Q: What does HSE06 hybrid DFT give for FePS3 (C2/m) (+2.4% biaxial strain in the (001) plane) (remark: not the ground state)?
A: The net spin moment is 0.00 μ_B/atom.

Q: What does GGA-PBEsol give for Pt2SSe (P-6m2) (remark: without LO-TO splitting)?
A: The highest-frequency Γ mode without LO–TO splitting is 174 cm-1.

Q: What does GGA-PBEsol give for Li8VO6 (R-3) (+1.5% biaxial strain in the (0001) plane)?
A: The lattice strain perpendicular to the (0001) planes is -0.979 %.

Experimentally, unstrained Li3N (P6/mmm) has a band gap of 2.2 eV (300 K).
Task: estimate the GGA-PBEsol result for Li3N (P6/mmm) (-3% biaxial strain in the (10-10) plane).
Answer: calculated E_gap 0.98 eV

Task: estimate the GGA-PBEsol result for niobium vanadium nitride (NbVN2) (P-6).
Answer: volume 9.5 Å3/atom

Q: What does r2SCAN meta-GGA give for an ultrathin sheet of tin molybdenum telluride (SnMoTe4)?
A: The WF is 4.99 eV.

Task: estimate the PBE+U result for Gd5Ir2Zn4 (Pbam).
Answer: unit cell dimension a 7.762 Å, lattice parameter b 17.30 Å and unit-cell parameter c 3.721 Å

Task: estimate the GGA-PBEsol result for Sr2SeSO2 (R3m).
Answer: mass density 4.144 g cm⁻³, average nearest-neighbour interatomic distance 2.018 Å, unit cell dimension a 4.248 Å, unit-cell parameter c 24.48 Å and mean distance between the strontium site and the 3 closest atoms 2.474 Å

Task: estimate the GGA-PBE result for Ti2Mo2C3Si (P63/mmc) (-1.6% equibiaxial strain in (0001)).
Answer: volume 11.4 Å3/atom

Q: What does vdW-DF-cx give for FeSi-type RuSi (P213) (-1.5% uniaxial strain along [111])?
A: The volume is 13.1 Å3/atom.

In experiments on CsI (Pm-3m) at ambient pressure, the melting point is 640 °C.
Task: estimate the r2SCAN meta-GGA result for B2 cesium iodide (at p = 4.5 GPa).
Answer: melting temperature Tm 2096 K

Task: estimate the GGA-PBE result for palladium iridium germanide (PdIrGe) (P4/nmm).
Answer: c-axis resistivity scaling figure of merit (ρ0λ) 12.98 10⁻¹⁶ Ω m²

Task: estimate the r2SCAN meta-GGA result for YbGeP2 (P3m1) (at p = 2 GPa).
Answer: avg. Fermi velocity vF 3.032 10⁵ m/s

Q: What does DFT-LDA give for Cs2CaH2Cl2 (P4/mmm) (remark: without LO-TO splitting)?
A: The highest-frequency Γ mode without LO–TO splitting is 928 cm-1.

Q: What does GGA-PBEsol give for WC-type vanadium carbide (remark: without LO-TO splitting)?
A: The highest-frequency Γ mode without LO–TO splitting is 543 cm-1.

Q: What does GGA-PBEsol give for the Pd-Pb compound PdPb4 (Ccce) (under uniaxial strain of -0.5% in the [010] direction)?
A: The unit cell dimension a is 6.698 Å, the lattice parameter b is 12.13 Å, the unit-cell parameter c is 6.607 Å, the mass density is 11.57 g cm⁻³, the average nearest-neighbour interatomic distance is 2.864 Å and the minimum distance from Pd to its nearest neighbors is 2.864 Å.

Q: What does GGA-PBE give for Be3MgO4 (I-42m) (-1.5% biaxial strain in the (100) plane, other dimensions held)?
A: The calculated minimum direct energy gap is 5.899 eV.

Q: What does WC give for zirconium niobium nitride (Zr2NbN3) (Immm)?
A: The electronic density of states near the Fermi level (within about 0.2 eV) is 0.358 states/eV per atom.

Task: estimate the GGA-PBEsol result for LaBrCl2 (Pm) (remark: doubtful).
Answer: average electron effective mass 4.22 m0

Q: What does DFT-LDA give for the K-Mg-Bi compound KMgBi (P4/nmm)?
A: The hole effective mass mh* harmonically averaged over directions is 0.424 m0, the Hill shear modulus is 15.17 GPa, the modulus of elasticity (Hill average) is 38.11 GPa, the elastic constant C11 is 58.36 GPa and the elastic constant C12 is 9.78 GPa.

Task: estimate the SevenNet-0 (machine-learned potential) result for Si4GeC3 (P-43m).
Answer: volume 12.7 Å3/atom

Q: What does GFN1-xTB (tight binding) give for Nb2SSe3 (P-6m2) (+1% equibiaxial strain in (0001))?
A: The calculated E_gap is 0.00 eV.

Q: What does MACE-MPA-0 (machine-learned potential) give for the Ni-Rh-Cu-Al compound NiRhCuAl (F-43m)?
A: The Hill shear modulus is 30.48 GPa, the modulus of elasticity (Hill average) is 86.12 GPa, the elastic constant C11 is 166.1 GPa, the elastic constant C12 is 164.0 GPa, the elastic constant C44 is 96.60 GPa and the Hill-averaged Poisson ratio is 0.413.

As measured, unstrained Sc (hex, P63/mmc) has a density of 2.99 g/cm³. As measured, unstrained Sc (hexagonal close packed, P63/mmc) has a = 3.309, c = 5.268 Å (298 K, average of several determinations).
Task: estimate the r2SCAN meta-GGA result for alpha-scandium (+0.75% equibiaxial strain in (10-10)).
Answer: unit-cell parameter c 5.230 Å, mass density 2.968 g cm⁻³, average nearest-neighbour interatomic distance 3.245 Å, minimum distance from Sc to its nearest neighbors 3.245 Å, longest Sc bond length in the first coordination shell 3.354 Å and lattice strain perpendicular to the (10-10) planes -0.539 %

Q: What does r2SCAN+D4 give for beta-silicon tetrabromide (+1.5% equibiaxial strain in (100))?
A: The calculated E_gap is 4.64 eV.

Q: What does SevenNet-l3i5 (machine-learned potential) give for the Au-Pd-In compound AuPd9In2 (Cmmm) (at p = 6 GPa)?
A: The volume is 15.9 Å3/atom.

Task: estimate the PET-OMAD-S (machine-learned potential) result for Na4Au2SbAs (Amm2) (+1.5% equibiaxial strain in (100)).
Answer: E_strained − E_unstrained 1.632 meV per atom and average in-plane normal stress (+ tensile, − compressive) 0.740 GPa

Q: What does GGA-PBEsol give for the Ru-Co-Pd compound RuCo2Pd (P4/mmm) (remark: doubtful)?
A: The net spin moment is 0.00 μ_B/atom.

Q: What does GGA-PBE give for the Ti-Mo compound TiMo (Cmme)?
A: The formation energy is -0.02 eV atom⁻¹.

Task: estimate the vdW-DF result for BiCuSeO (P4/nmm) ((110) in-plane biaxial strain of -3%, no out-of-plane cell relaxation).
Answer: E_strained − E_unstrained 19.24 meV per atom and average in-plane normal stress (+ tensile, − compressive) -5.738 GPa

Q: What does HSE06 hybrid DFT give for Mn6SSe4Te (P3m1) (lattice fixed to that of Zn6SSe4Te)?
A: The max. atomic spin moment ms is 4.497 μ_B.

Task: estimate the PET-OMat-S (machine-learned potential) result for TaNb3P4 (C2) (-3% biaxial strain in the (001) plane) (remark: without LO-TO splitting).
Answer: highest-frequency Γ mode without LO–TO splitting 443 cm-1